Relaxed structures from a DFT study of the reaction O-H* + SiH3Me → O-SiH2Me* + H2 (first ligand exchange) on hydroxylated α-Al2O3(0001), with 15.3 bridging OH per nm²

They can include metastable forms, forms that only their symmetry keeps from distorting, and reference structures, such as a clean host or a free molecule. Many lattices were held, and may come from another functional. Learned potentials proposed many of the starting structures, and made any amorphous part.

A slab (49 Al, 1 C, 27 H, 84 O and 1 Si atoms), relaxed in r2SCAN+rVV10 with the first 35 atoms held:
162
Lattice="12.5758 0 0 -6.2879 10.891 0 0 0 25" pbc="T T F"
Al 0.001 0 6
Al 8.085 1.556 6
Al 3.594 3.112 6
Al -0.897 4.668 6
Al 7.187 6.224 6
Al 2.696 7.78 6
Al -1.796 9.335 6
O 11.002 0.59 6.137
O 1.299 1.069 6.137
O 3.871 1.453 6.137
O 6.511 2.146 6.137
O 9.383 2.625 6.137
O -0.621 3.009 6.137
O 2.019 3.702 6.137
O 4.892 4.181 6.137
O 7.464 4.565 6.137
O -2.472 5.258 6.137
O 0.401 5.737 6.137
O 2.972 6.121 6.137
O 5.612 6.814 6.137
O -4.091 7.293 6.137
O -1.519 7.677 6.137
O 1.121 8.369 6.137
O 3.994 8.848 6.137
O 6.565 9.233 6.137
O -3.37 9.925 6.137
O -0.498 10.404 6.137
O 2.074 10.789 6.137
Al 5.391 1.038 7.002
Al 0.899 2.594 7.002
Al 8.984 4.149 7.002
Al 4.492 5.705 7.002
Al 0.001 7.261 7.002
Al -4.491 8.817 7.002
Al 3.594 10.373 7.002
Al 2.696 0.519 7.278
Al 10.78 2.075 7.278
Al 6.289 3.631 7.278
Al 1.798 5.187 7.278
Al -2.694 6.742 7.278
Al 5.39 8.298 7.278
Al 0.899 9.854 7.278
O 4.276 0.067 8.279
O 6.788 0.559 8.276
O 9.598 0.932 8.277
O -0.215 1.622 8.278
O 2.296 2.115 8.276
O 5.107 2.488 8.277
O 7.869 3.178 8.278
O 10.381 3.671 8.276
O 0.616 4.044 8.277
O 3.378 4.734 8.278
O 5.889 5.227 8.276
O 8.7 5.599 8.277
O -1.114 6.29 8.279
O 1.398 6.782 8.276
O 4.209 7.155 8.276
O 6.971 7.846 8.279
O -3.093 8.338 8.277
O -0.283 8.711 8.277
O 2.479 9.402 8.278
O 4.991 9.894 8.276
O -4.774 10.267 8.277
Al 8.086 1.555 9.149
Al 3.595 3.11 9.149
Al -0.896 4.666 9.149
Al 7.188 6.222 9.15
Al 2.697 7.778 9.147
Al -1.795 9.334 9.149
Al -6.287 10.89 9.148
Al 5.388 1.038 9.607
Al 0.896 2.594 9.606
Al 8.98 4.151 9.607
Al 4.489 5.705 9.606
Al -0.002 7.262 9.606
Al -4.494 8.817 9.607
Al 3.591 10.374 9.606
O 8.36 0.121 10.459
O 11.187 0.478 10.462
O 1.112 0.964 10.461
O 3.869 1.678 10.459
O 6.696 2.035 10.462
O 9.196 2.52 10.462
O -0.623 3.233 10.459
O 2.204 3.589 10.463
O 4.705 4.076 10.461
O 7.462 4.79 10.459
O -2.287 5.145 10.464
O 0.213 5.631 10.461
O 2.97 6.345 10.457
O 5.797 6.701 10.464
O 8.298 7.187 10.463
O -1.52 7.901 10.461
O 1.305 8.258 10.463
O 3.806 8.742 10.459
O 6.563 9.457 10.459
O -3.185 9.812 10.464
O -0.685 10.298 10.461
Al 2.697 0.517 11.381
Al 10.781 2.073 11.382
Al 6.289 3.629 11.382
Al 1.797 5.184 11.381
Al -2.693 6.741 11.383
Al 5.391 8.296 11.383
Al 0.898 9.854 11.382
Al 12.555 0.02 11.715
Al 8.062 1.576 11.716
Al 3.571 3.133 11.716
Al -0.92 4.687 11.717
Al 7.165 6.244 11.717
Al 2.674 7.796 11.71
Al -1.818 9.355 11.717
O 6.935 0.444 12.596
H 4.824 0.601 12.639
O 9.604 1.097 12.56
O -0.424 1.54 12.623
O 2.449 1.997 12.604
H 0.33 2.157 12.643
O 5.113 2.657 12.562
O 7.661 3.097 12.624
O -2.044 3.552 12.604
H 8.416 3.711 12.644
O 0.621 4.21 12.561
O 3.168 4.654 12.623
O 6.042 5.109 12.605
H 3.919 5.272 12.647
O 8.706 5.767 12.562
O -1.321 6.209 12.624
O 1.546 6.665 12.593
H -0.565 6.823 12.646
O 4.212 7.323 12.563
O 6.761 7.765 12.623
O -2.94 8.221 12.606
H 7.513 8.383 12.645
O -0.276 8.883 12.568
O 2.278 9.322 12.618
O 5.138 9.779 12.598
H 3.032 9.94 12.624
O -4.768 10.434 12.561
O -2.219 10.877 12.623
H 7.302 0.178 13.444
H 2.854 1.708 13.427
H -1.642 3.262 13.428
H 6.445 4.821 13.429
H 1.934 6.389 13.428
H -2.533 7.93 13.427
H 5.516 9.501 13.437
H 9.772 1.347 13.468
H 5.281 2.921 13.467
H 0.793 4.472 13.466
H 8.874 6.033 13.467
H 4.374 7.597 13.467
H -0.119 9.163 13.471
H -4.602 10.698 13.467
H 1.846 7.849 15.117
H 3.692 9.43 15.091
H 1.404 10.225 15.24
Si 2.344 9.143 15.638
C 2.425 9.073 17.506
H 3.108 8.286 17.838
H 1.441 8.863 17.934
H 2.778 10.018 17.925

A slab (49 Al, 1 C, 27 H, 84 O and 1 Si atoms), relaxed in r2SCAN+rVV10 with the first 35 atoms held:
162
Lattice="12.5758 0 0 -6.2879 10.891 0 0 0 25" pbc="T T F"
Al 0.001 0 6
Al 8.085 1.556 6
Al 3.594 3.112 6
Al -0.897 4.668 6
Al 7.187 6.224 6
Al 2.696 7.78 6
Al -1.796 9.335 6
O 11.002 0.59 6.137
O 1.299 1.069 6.137
O 3.871 1.453 6.137
O 6.511 2.146 6.137
O 9.383 2.625 6.137
O -0.621 3.009 6.137
O 2.019 3.702 6.137
O 4.892 4.181 6.137
O 7.464 4.565 6.137
O -2.472 5.258 6.137
O 0.401 5.737 6.137
O 2.972 6.121 6.137
O 5.612 6.814 6.137
O -4.091 7.293 6.137
O -1.519 7.677 6.137
O 1.121 8.369 6.137
O 3.994 8.848 6.137
O 6.565 9.233 6.137
O -3.37 9.925 6.137
O -0.498 10.404 6.137
O 2.074 10.788 6.137
Al 5.39 1.038 7.002
Al 0.899 2.594 7.002
Al 8.984 4.149 7.002
Al 4.492 5.705 7.002
Al 0.001 7.261 7.002
Al -4.49 8.817 7.002
Al 3.594 10.373 7.002
Al 2.696 0.519 7.279
Al 10.78 2.075 7.279
Al 6.289 3.631 7.278
Al 1.798 5.187 7.279
Al -2.694 6.743 7.278
Al 5.39 8.298 7.279
Al 0.899 9.854 7.278
O 4.276 0.066 8.279
O 6.788 0.559 8.276
O 9.599 0.932 8.277
O -0.215 1.623 8.279
O 2.296 2.116 8.277
O 5.107 2.487 8.276
O 7.869 3.178 8.278
O 10.381 3.671 8.276
O 0.616 4.044 8.278
O 3.376 4.734 8.279
O 5.889 5.226 8.275
O 8.7 5.6 8.277
O -1.114 6.29 8.278
O 1.398 6.783 8.276
O 4.208 7.155 8.277
O 6.971 7.846 8.279
O -3.093 8.338 8.276
O -0.282 8.711 8.277
O 2.479 9.402 8.279
O 4.991 9.894 8.277
O -4.774 10.267 8.277
Al 3.596 3.11 9.148
Al -0.896 4.667 9.147
Al 7.187 6.222 9.149
Al 2.696 7.778 9.149
Al -1.795 9.334 9.149
Al -6.287 10.89 9.15
Al 8.086 1.555 9.15
Al 5.389 1.037 9.606
Al 0.896 2.594 9.607
Al 8.979 4.15 9.606
Al 4.489 5.706 9.607
Al -0.002 7.263 9.606
Al -4.494 8.817 9.607
Al 3.591 10.373 9.607
O 8.36 0.122 10.459
O 11.187 0.478 10.465
O 1.112 0.965 10.463
O 3.869 1.677 10.458
O 6.695 2.034 10.463
O 9.197 2.52 10.462
O -0.621 3.234 10.461
O 2.2 3.587 10.472
O 4.704 4.074 10.46
O 7.461 4.789 10.458
O -2.288 5.146 10.461
O 0.214 5.633 10.461
O 2.968 6.344 10.459
O 5.798 6.702 10.461
O 8.298 7.187 10.462
O -1.521 7.901 10.459
O 1.306 8.257 10.464
O 3.806 8.742 10.461
O 6.564 9.458 10.459
O -3.186 9.812 10.463
O -0.685 10.298 10.461
Al 2.696 0.516 11.377
Al 10.78 2.073 11.384
Al 6.29 3.629 11.385
Al 1.797 5.187 11.386
Al -2.694 6.741 11.382
Al 5.391 8.297 11.382
Al 0.901 9.853 11.383
Al 12.554 0.019 11.718
Al 8.063 1.577 11.718
Al 3.575 3.129 11.714
Al -0.923 4.687 11.71
Al 7.165 6.243 11.716
Al 2.674 7.801 11.717
Al -1.818 9.354 11.717
O 6.937 0.442 12.602
H 4.831 0.597 12.638
O 9.603 1.1 12.563
O -0.424 1.54 12.626
O 2.461 1.993 12.616
O 5.113 2.658 12.565
O 7.66 3.098 12.622
O -2.043 3.554 12.604
H 8.413 3.715 12.646
O 0.614 4.225 12.579
O 3.178 4.654 12.62
O 6.035 5.113 12.595
H 3.933 5.272 12.622
O 8.707 5.766 12.56
O -1.321 6.209 12.621
O 1.556 6.665 12.611
H -0.571 6.83 12.639
O 4.217 7.322 12.554
O 6.763 7.764 12.622
O -2.942 8.221 12.603
H 7.517 8.38 12.645
O -0.276 8.877 12.561
O 2.271 9.321 12.622
O 5.141 9.777 12.602
H 3.026 9.936 12.645
O -4.767 10.437 12.563
O -2.217 10.877 12.622
H 0.328 2.158 12.657
H 7.329 0.161 13.433
H 2.907 1.665 13.404
H -1.638 3.268 13.428
H 6.4 4.837 13.441
H 1.972 6.397 13.437
H -2.547 7.934 13.431
H 5.529 9.484 13.432
H 9.769 1.363 13.469
H 5.27 2.933 13.47
H 0.713 4.593 13.459
H 8.874 6.019 13.468
H 4.383 7.547 13.47
H -0.105 9.132 13.468
H -4.608 10.71 13.467
H 1.942 3.355 14.64
H 3.282 6.142 15.134
H 4.785 4.25 15.178
C 2.113 3.663 15.674
Si 3.559 4.833 15.781
H 1.202 4.128 16.064
H 2.302 2.768 16.275
H 3.873 5.12 17.207

A slab (49 Al, 1 C, 25 H, 84 O and 1 Si atoms), relaxed in r2SCAN+rVV10 with the first 35 atoms held:
160
Lattice="12.5758 0 0 -6.2879 10.891 0 0 0 25" pbc="T T F"
Al 0.001 0 6
Al 8.085 1.556 6
Al 3.594 3.112 6
Al -0.897 4.668 6
Al 7.187 6.224 6
Al 2.696 7.78 6
Al -1.796 9.335 6
O 11.002 0.59 6.137
O 1.299 1.069 6.137
O 3.871 1.453 6.137
O 6.511 2.146 6.137
O 9.383 2.625 6.137
O -0.621 3.009 6.137
O 2.019 3.702 6.137
O 4.892 4.181 6.137
O 7.464 4.565 6.137
O -2.472 5.258 6.137
O 0.401 5.737 6.137
O 2.972 6.121 6.137
O 5.612 6.814 6.137
O -4.091 7.293 6.137
O -1.519 7.677 6.137
O 1.121 8.369 6.137
O 3.994 8.848 6.137
O 6.565 9.233 6.137
O -3.37 9.925 6.137
O -0.498 10.404 6.137
O 2.074 10.789 6.137
Al 5.391 1.038 7.002
Al 0.899 2.594 7.002
Al 8.984 4.149 7.002
Al 4.492 5.705 7.002
Al 0.001 7.261 7.002
Al -4.491 8.817 7.002
Al 3.594 10.373 7.002
Al 2.696 0.519 7.278
Al 10.78 2.075 7.278
Al 6.289 3.631 7.278
Al 1.798 5.187 7.279
Al -2.694 6.742 7.278
Al 5.39 8.299 7.279
Al 0.899 9.855 7.277
O 4.277 0.066 8.277
O 6.789 0.559 8.276
O 9.599 0.932 8.277
O -0.215 1.623 8.277
O 2.297 2.115 8.275
O 5.108 2.487 8.277
O 7.869 3.178 8.278
O 10.38 3.671 8.274
O 0.617 4.046 8.278
O 3.377 4.736 8.282
O 5.888 5.226 8.273
O 8.7 5.599 8.276
O -1.111 6.289 8.28
O 1.399 6.783 8.279
O 4.205 7.153 8.282
O 6.971 7.846 8.276
O -3.093 8.338 8.274
O -0.28 8.71 8.277
O 2.478 9.403 8.278
O 4.991 9.895 8.275
O -4.773 10.268 8.275
Al 0.003 0.001 9.148
Al 8.087 1.555 9.15
Al 3.595 3.11 9.149
Al -0.896 4.665 9.149
Al 7.185 6.221 9.147
Al -1.793 9.333 9.146
Al 2.693 7.782 9.15
Al 5.39 1.037 9.606
Al 0.898 2.596 9.607
Al 8.981 4.15 9.605
Al 4.485 5.705 9.61
Al 0.001 7.261 9.608
Al -4.492 8.818 9.603
Al 3.592 10.375 9.606
O 8.363 0.12 10.462
O 11.187 0.479 10.463
O 1.112 0.965 10.46
O 3.871 1.675 10.458
O 6.698 2.031 10.463
O 9.197 2.52 10.462
O -0.625 3.236 10.452
O 2.209 3.587 10.461
O 4.709 4.074 10.46
O 7.463 4.788 10.459
O -2.285 5.146 10.46
O 0.222 5.639 10.476
O 2.956 6.341 10.48
O 5.803 6.699 10.453
O 8.297 7.187 10.457
O -1.523 7.9 10.455
O 1.309 8.256 10.469
O 3.806 8.742 10.454
O 6.566 9.46 10.454
O -3.185 9.814 10.459
O -0.683 10.297 10.459
Al 2.696 0.517 11.381
Al 10.782 2.077 11.381
Al 6.292 3.628 11.382
Al 1.804 5.173 11.408
Al -2.702 6.74 11.375
Al 5.399 8.301 11.369
Al 0.902 9.851 11.382
Al 12.554 0.023 11.717
Al 8.065 1.574 11.718
Al 3.578 3.125 11.713
Al -0.917 4.693 11.714
Al 7.162 6.243 11.714
Al 2.688 7.792 11.717
Al -1.822 9.357 11.709
O 0.625 4.211 12.541
O 4.249 7.319 12.513
O -0.278 8.872 12.546
O 6.942 0.435 12.602
H 4.822 0.6 12.643
O 9.607 1.105 12.566
O -0.421 1.547 12.619
O 2.449 1.997 12.6
H 0.336 2.159 12.633
O 5.119 2.651 12.561
O 7.664 3.096 12.623
O -2.038 3.562 12.605
H 8.42 3.71 12.642
O 3.176 4.64 12.62
O 6.045 5.108 12.61
H 3.92 5.268 12.641
O 8.705 5.767 12.558
O -1.324 6.221 12.613
H -0.62 6.891 12.581
O 6.769 7.768 12.615
O -2.945 8.223 12.597
H 7.527 8.379 12.639
O 2.276 9.308 12.631
O 5.141 9.779 12.598
O -4.768 10.436 12.558
O -2.219 10.874 12.62
O 1.606 6.684 12.71
H 3.032 9.922 12.661
H 7.324 0.152 13.437
H 2.84 1.715 13.432
H -1.634 3.277 13.43
H 6.463 4.812 13.424
H 4.453 7.479 13.433
H -2.56 7.944 13.432
H 5.528 9.481 13.425
H 9.767 1.388 13.467
H 5.279 2.919 13.466
H 0.804 4.404 13.467
H 8.877 6.026 13.464
H -0.125 9.094 13.466
H -4.599 10.689 13.466
Si 1.511 6.699 14.337
H 1.014 5.382 14.837
H 0.496 7.687 14.802
H 3.861 6.322 15.077
H 3.442 8.064 15.115
C 3.073 7.049 15.294
H 2.837 6.973 16.361

A slab (49 Al, 1 C, 25 H, 84 O and 1 Si atoms), relaxed in r2SCAN+rVV10 with the first 35 atoms held:
160
Lattice="12.5758 0 0 -6.2879 10.891 0 0 0 25" pbc="T T F"
Al 0.001 0 6
Al 8.085 1.556 6
Al 3.594 3.112 6
Al -0.897 4.668 6
Al 7.187 6.224 6
Al 2.696 7.78 6
Al -1.796 9.335 6
O 11.002 0.59 6.137
O 1.299 1.069 6.137
O 3.871 1.453 6.137
O 6.511 2.146 6.137
O 9.383 2.625 6.137
O -0.621 3.009 6.137
O 2.019 3.702 6.137
O 4.892 4.181 6.137
O 7.464 4.565 6.137
O -2.472 5.258 6.137
O 0.401 5.737 6.137
O 2.972 6.121 6.137
O 5.612 6.814 6.137
O -4.091 7.293 6.137
O -1.519 7.677 6.137
O 1.121 8.369 6.137
O 3.994 8.848 6.137
O 6.565 9.233 6.137
O -3.37 9.925 6.137
O -0.498 10.404 6.137
O 2.074 10.789 6.137
Al 5.391 1.038 7.002
Al 0.899 2.594 7.002
Al 8.984 4.149 7.002
Al 4.492 5.705 7.002
Al 0.001 7.261 7.002
Al -4.491 8.817 7.002
Al 3.594 10.373 7.002
Al 2.696 0.519 7.277
Al 10.78 2.075 7.279
Al 6.288 3.63 7.278
Al 1.797 5.187 7.28
Al -2.693 6.742 7.278
Al 5.389 8.3 7.279
Al 0.9 9.854 7.278
O 4.279 0.064 8.277
O 6.789 0.56 8.276
O 9.598 0.935 8.277
O -0.214 1.624 8.277
O 2.297 2.114 8.273
O 5.107 2.488 8.277
O 7.867 3.18 8.281
O 10.379 3.672 8.274
O 0.617 4.045 8.278
O 3.377 4.735 8.281
O 5.887 5.226 8.276
O 8.697 5.599 8.277
O -1.11 6.287 8.279
O 1.402 6.781 8.28
O 4.204 7.152 8.284
O 6.97 7.847 8.275
O -3.092 8.337 8.272
O -0.278 8.709 8.276
O 2.478 9.405 8.277
O 4.991 9.896 8.274
O -4.772 10.268 8.274
Al 3.592 3.109 9.144
Al -0.896 4.664 9.148
Al 7.183 6.225 9.142
Al -1.79 9.329 9.145
Al 0.002 0.001 9.151
Al 8.087 1.555 9.152
Al 2.694 7.787 9.157
Al 5.392 1.031 9.604
Al 0.895 2.593 9.607
Al 8.978 4.152 9.606
Al 4.485 5.708 9.609
Al 0.008 7.257 9.61
Al -4.491 8.821 9.6
Al 3.593 10.379 9.609
O 8.304 7.186 10.447
O 6.57 9.468 10.447
O 8.362 0.126 10.461
O 11.189 0.488 10.459
O 1.116 0.964 10.461
O 3.869 1.665 10.454
O 6.694 2.033 10.462
O 9.19 2.526 10.465
O -0.627 3.237 10.451
O 2.206 3.58 10.461
O 4.701 4.074 10.465
O 7.454 4.795 10.467
O -2.287 5.147 10.459
O 0.225 5.636 10.477
O 2.966 6.327 10.492
O 5.797 6.707 10.46
O -1.518 7.896 10.452
O 1.318 8.245 10.469
O 3.805 8.744 10.451
O -3.179 9.807 10.457
O -0.676 10.292 10.458
Al 2.697 0.498 11.381
Al 10.778 2.08 11.385
Al 6.282 3.63 11.369
Al 1.805 5.168 11.414
Al -2.695 6.738 11.373
Al 5.401 8.334 11.377
Al 0.917 9.844 11.381
Al -0.015 0.036 11.725
Al 8.057 1.584 11.724
Al 3.562 3.085 11.705
Al -0.915 4.691 11.713
Al 7.175 6.265 11.7
Al 2.714 7.775 11.731
Al -1.808 9.349 11.709
O 5.119 2.661 12.548
O 0.625 4.208 12.546
O -0.266 8.862 12.541
O 6.941 0.436 12.605
H 4.839 0.579 12.636
O 9.598 1.121 12.566
O -0.422 1.559 12.619
O 2.443 1.967 12.599
H 0.326 2.182 12.637
O 7.638 3.122 12.618
O -2.045 3.569 12.6
H 8.398 3.732 12.643
O 3.159 4.582 12.642
O 5.988 5.17 12.613
O 8.696 5.766 12.561
O -1.322 6.218 12.612
H -0.617 6.887 12.586
O 4.27 7.453 12.59
O 6.788 7.786 12.593
O -2.937 8.218 12.594
H 7.539 8.405 12.627
O 2.281 9.305 12.616
O 5.129 9.815 12.571
O -4.763 10.423 12.553
O -2.21 10.864 12.619
H 3.982 5.085 12.663
O 1.636 6.664 12.716
H 3.049 9.903 12.656
H 4.689 6.638 12.881
H 7.329 0.144 13.435
H 2.825 1.692 13.437
H -1.659 3.288 13.435
H 6.382 4.874 13.441
H -2.556 7.942 13.432
H 5.386 9.442 13.418
H 9.78 1.354 13.476
H 5.307 2.838 13.469
H 0.781 4.427 13.471
H 8.861 6.045 13.462
H -0.095 9.057 13.465
H -4.597 10.653 13.467
Si 1.561 6.689 14.35
H 0.944 5.414 14.831
H 0.62 7.752 14.808
H 3.851 6.095 15.087
H 3.626 7.852 15.071
C 3.143 6.901 15.299
H 2.903 6.869 16.367

A slab (49 Al, 1 C, 25 H, 84 O and 1 Si atoms), relaxed in r2SCAN+rVV10 with the first 35 atoms held:
160
Lattice="12.5758 0 0 -6.2879 10.891 0 0 0 25" pbc="T T F"
Al 0.001 0 6
Al 8.085 1.556 6
Al 3.594 3.112 6
Al -0.897 4.668 6
Al 7.187 6.224 6
Al 2.696 7.78 6
Al -1.796 9.335 6
O 11.002 0.59 6.137
O 1.299 1.069 6.137
O 3.871 1.453 6.137
O 6.511 2.146 6.137
O 9.383 2.625 6.137
O -0.621 3.009 6.137
O 2.019 3.702 6.137
O 4.892 4.181 6.137
O 7.464 4.565 6.137
O -2.472 5.258 6.137
O 0.401 5.737 6.137
O 2.972 6.121 6.137
O 5.612 6.814 6.137
O -4.091 7.293 6.137
O -1.519 7.677 6.137
O 1.121 8.369 6.137
O 3.994 8.848 6.137
O 6.565 9.233 6.137
O -3.37 9.925 6.137
O -0.498 10.404 6.137
O 2.074 10.789 6.137
Al 5.391 1.038 7.002
Al 0.899 2.594 7.002
Al 8.984 4.149 7.002
Al 4.492 5.705 7.002
Al 0.001 7.261 7.002
Al -4.491 8.817 7.002
Al 3.594 10.373 7.002
Al 2.696 0.519 7.278
Al 10.78 2.075 7.278
Al 6.289 3.631 7.278
Al 1.798 5.187 7.279
Al -2.694 6.742 7.278
Al 5.39 8.299 7.279
Al 0.899 9.855 7.277
O 4.277 0.066 8.277
O 6.789 0.559 8.276
O 9.599 0.932 8.277
O -0.215 1.623 8.277
O 2.297 2.115 8.275
O 5.108 2.487 8.276
O 7.87 3.178 8.278
O 10.38 3.672 8.274
O 0.617 4.046 8.278
O 3.377 4.737 8.282
O 5.889 5.226 8.274
O 8.7 5.6 8.276
O -1.111 6.289 8.281
O 1.399 6.782 8.278
O 4.205 7.153 8.282
O 6.97 7.846 8.277
O -3.093 8.338 8.274
O -0.281 8.71 8.276
O 2.478 9.403 8.277
O 4.991 9.895 8.275
O -4.774 10.268 8.276
Al 0.002 0.001 9.148
Al 8.087 1.555 9.15
Al 3.595 3.11 9.149
Al -0.896 4.664 9.149
Al 7.185 6.221 9.148
Al 2.693 7.782 9.149
Al -1.794 9.333 9.146
Al 5.39 1.037 9.605
Al 0.899 2.597 9.607
Al 8.981 4.15 9.605
Al 4.486 5.705 9.611
Al 0 7.261 9.608
Al -4.493 8.818 9.604
Al 3.593 10.374 9.606
O 8.362 0.12 10.459
O 11.188 0.479 10.461
O 1.112 0.966 10.461
O 3.872 1.675 10.458
O 6.698 2.032 10.463
O 9.197 2.52 10.462
O -0.625 3.236 10.451
O 2.211 3.587 10.461
O 4.709 4.074 10.46
O 7.464 4.788 10.458
O -2.285 5.146 10.462
O 0.222 5.64 10.479
O 2.955 6.341 10.481
O 5.801 6.7 10.456
O 8.297 7.187 10.457
O -1.524 7.899 10.455
O 1.308 8.255 10.466
O 3.807 8.74 10.454
O 6.565 9.459 10.455
O -3.186 9.814 10.459
O -0.684 10.297 10.457
Al 2.696 0.518 11.38
Al 10.782 2.076 11.379
Al 6.293 3.628 11.382
Al 1.806 5.175 11.409
Al -2.701 6.741 11.376
Al 5.398 8.3 11.378
Al 0.902 9.851 11.379
Al 12.554 0.02 11.717
Al 8.065 1.573 11.719
Al 3.58 3.126 11.713
Al -0.918 4.693 11.714
Al 7.162 6.243 11.715
Al 2.686 7.791 11.712
Al -1.821 9.358 11.71
O 0.629 4.211 12.53
O 4.242 7.32 12.523
O -0.278 8.873 12.542
O 6.941 0.435 12.6
H 4.826 0.598 12.641
O 9.609 1.103 12.562
O -0.42 1.546 12.618
O 2.452 1.998 12.606
H 0.341 2.153 12.626
O 5.119 2.651 12.561
O 7.665 3.095 12.623
O -2.035 3.56 12.608
H 8.42 3.709 12.644
O 3.175 4.64 12.621
O 6.046 5.107 12.607
O 8.706 5.767 12.559
O -1.322 6.219 12.619
H -0.609 6.88 12.585
O 6.77 7.768 12.616
O -2.944 8.224 12.598
H 7.527 8.38 12.638
O 2.275 9.308 12.621
O 5.138 9.78 12.595
O -4.767 10.437 12.558
O -2.219 10.876 12.62
H 3.918 5.268 12.653
O 1.599 6.689 12.721
H 3.034 9.919 12.658
H 7.319 0.148 13.436
H 2.86 1.7 13.424
H -1.631 3.26 13.427
H 6.456 4.816 13.426
H -2.556 7.945 13.432
H 5.505 9.485 13.433
H 9.773 1.36 13.469
H 5.281 2.921 13.466
H 0.834 4.349 13.454
H 8.87 6.035 13.464
H 4.395 7.481 13.454
H -0.112 9.082 13.463
H -4.6 10.689 13.467
Si 1.609 6.826 14.349
H 0.695 7.912 14.801
H 2.958 7.191 14.865
H 1.717 4.447 15.154
H 0.028 5.053 15.151
C 1.076 5.319 15.321
H 1.168 5.584 16.381

A slab (49 Al, 1 C, 25 H, 84 O and 1 Si atoms), relaxed in r2SCAN+rVV10 with the first 35 atoms held:
160
Lattice="12.5758 0 0 -6.2879 10.891 0 0 0 25" pbc="T T F"
Al 0.001 0 6
Al 8.085 1.556 6
Al 3.594 3.112 6
Al -0.897 4.668 6
Al 7.187 6.224 6
Al 2.696 7.78 6
Al -1.796 9.335 6
O 11.002 0.59 6.137
O 1.299 1.069 6.137
O 3.871 1.453 6.137
O 6.511 2.146 6.137
O 9.383 2.625 6.137
O -0.621 3.009 6.137
O 2.019 3.702 6.137
O 4.892 4.181 6.137
O 7.464 4.565 6.137
O -2.472 5.258 6.137
O 0.401 5.737 6.137
O 2.972 6.121 6.137
O 5.612 6.814 6.137
O -4.091 7.293 6.137
O -1.519 7.677 6.137
O 1.121 8.369 6.137
O 3.994 8.848 6.137
O 6.565 9.233 6.137
O -3.37 9.925 6.137
O -0.498 10.404 6.137
O 2.074 10.788 6.137
Al 5.39 1.038 7.002
Al 0.899 2.594 7.002
Al 8.984 4.149 7.002
Al 4.492 5.705 7.002
Al 0.001 7.261 7.002
Al -4.49 8.817 7.002
Al 3.594 10.373 7.002
Al 2.696 0.519 7.278
Al 10.78 2.075 7.279
Al 6.289 3.631 7.278
Al 1.798 5.187 7.28
Al -2.694 6.742 7.279
Al 5.39 8.299 7.279
Al 0.899 9.855 7.277
O 4.277 0.066 8.277
O 6.788 0.559 8.276
O 9.599 0.932 8.278
O -0.215 1.623 8.278
O 2.297 2.115 8.275
O 5.107 2.487 8.277
O 7.869 3.178 8.279
O 10.381 3.671 8.275
O 0.617 4.046 8.278
O 3.377 4.736 8.282
O 5.889 5.226 8.273
O 8.7 5.599 8.276
O -1.111 6.289 8.281
O 1.399 6.783 8.279
O 4.205 7.153 8.283
O 6.971 7.846 8.277
O -3.093 8.338 8.275
O -0.28 8.71 8.277
O 2.478 9.403 8.278
O 4.991 9.895 8.276
O -4.773 10.268 8.276
Al 0.003 0.001 9.148
Al 3.595 3.11 9.149
Al -0.896 4.665 9.15
Al 7.186 6.221 9.147
Al -1.793 9.333 9.146
Al 8.086 1.555 9.15
Al 2.693 7.782 9.15
Al 5.389 1.037 9.606
Al 0.898 2.596 9.608
Al 8.981 4.15 9.606
Al 4.485 5.705 9.611
Al 0 7.26 9.609
Al -4.493 8.818 9.603
Al 3.592 10.375 9.606
O 8.362 0.12 10.461
O 11.188 0.479 10.463
O 1.112 0.965 10.461
O 3.871 1.675 10.458
O 6.698 2.031 10.464
O 9.197 2.52 10.463
O -0.625 3.236 10.453
O 2.209 3.587 10.462
O 4.709 4.075 10.461
O 7.463 4.788 10.459
O -2.285 5.146 10.46
O 0.222 5.639 10.477
O 2.956 6.342 10.48
O 5.803 6.699 10.453
O 8.297 7.187 10.457
O -1.523 7.899 10.455
O 1.309 8.256 10.469
O 3.806 8.742 10.455
O 6.566 9.46 10.454
O -3.186 9.814 10.459
O -0.684 10.297 10.458
Al 2.696 0.517 11.382
Al 10.783 2.077 11.383
Al 6.292 3.628 11.382
Al 1.804 5.173 11.409
Al -2.702 6.74 11.375
Al 5.399 8.301 11.37
Al 0.902 9.851 11.381
Al 12.554 0.022 11.718
Al 8.065 1.573 11.719
Al 3.578 3.125 11.713
Al -0.917 4.692 11.715
Al 7.162 6.242 11.715
Al 2.688 7.792 11.717
Al -1.822 9.357 11.709
O 0.626 4.212 12.542
O 4.248 7.319 12.514
O -0.279 8.873 12.546
O 6.941 0.435 12.602
H 4.823 0.6 12.643
O 9.608 1.102 12.564
O -0.421 1.546 12.62
O 2.449 1.997 12.601
H 0.336 2.158 12.634
O 5.119 2.651 12.562
O 7.664 3.096 12.623
O -2.039 3.561 12.605
H 8.42 3.709 12.643
O 3.177 4.64 12.621
O 6.045 5.107 12.61
H 3.92 5.268 12.643
O 8.705 5.766 12.559
O -1.325 6.22 12.614
H -0.622 6.891 12.582
O 6.769 7.768 12.616
O -2.945 8.223 12.597
H 7.528 8.378 12.639
O 2.275 9.309 12.63
O 5.141 9.778 12.599
O -4.768 10.435 12.559
O -2.219 10.874 12.62
O 1.606 6.685 12.709
H 3.031 9.924 12.658
H 7.323 0.152 13.437
H 2.84 1.716 13.433
H -1.639 3.276 13.432
H 6.463 4.812 13.425
H 4.449 7.485 13.434
H -2.559 7.944 13.432
H 5.532 9.479 13.425
H 9.774 1.364 13.47
H 5.277 2.922 13.467
H 0.81 4.398 13.468
H 8.876 6.028 13.464
H -0.131 9.101 13.466
H -4.6 10.69 13.467
Si 1.503 6.706 14.336
H 1.058 5.374 14.844
H 0.451 7.659 14.791
H 3.857 6.422 15.109
H 3.384 8.15 15.08
C 3.046 7.131 15.292
H 2.802 7.084 16.359
